DFT results

Compound & Space group & System & Method & m$_e$* [m_0] \\
\hline
ordered Cd$_{0.75}$Zn$_{0.25}$Se & P3m1, no. 156 & +4.5% shear deformation between [11$\bar{2}$0] and [1$\bar{1}$00] & WC & 0.07 \\